Computed values

According to PBEsol on HSE06 geometries, the gold–indium complex (Au_Si–In_Si) in diamond cubic elemental silicon (defect charge 0, total spin 1, approximate point group C3v) (remark: the ground state is unsure) has a total spin population on the Au atoms of 0.25 electrons, a total spin population on the In atoms of 0.03 electrons and a total spin population on the Si atoms of 1.72 electrons.